Computed values

| crystal | symmetry | system | functional | remark | effective mass of electrons [m0] | measured |
|---|---|---|---|---|---|---|
| hexagonal diamond silicon | P6$_{3}$/mmc, hexagonal | - | PBEsol | doubtful: the gap is so narrow that the bands may be inverted | 0.27 | Si (phase not stated): electron mass = 0.19 m_e (smallest effective mass) |
| trigonal CdSiCS | P3m1, trigonal | uniaxially strained by -1.5% along [0001], zero transverse strain | PBE | - | 0.32 | - |